HSE06 run on In2MgAs2, slab cut parallel to the (10-10) plane, about 10 Å thick, orientation given in the ordered crystal's axes, with gallium in place of the outermost indium finished: calculated band gap = 0.00 eV
r2SCAN+SOC run on Ti4C3Bi (space group #166) (remark: doubtful: the average over energy may be far from the value at the Fermi level itself, and can even change the other way) finished: mean density of states in a window of roughly ±0.4 eV centred on EF = 0.551 states/eV per atom